DFT results

Compound  Case  Theory  Remark  Transition level below conduction band (+1/-1, counting only the hydride at -1) [eV]
H_i in a-In-Si-Zn-O (In:Si:Zn = 3:1:2)  site-averaged value  HISS  a learned potential made the glass; not checked against measurements  -0.44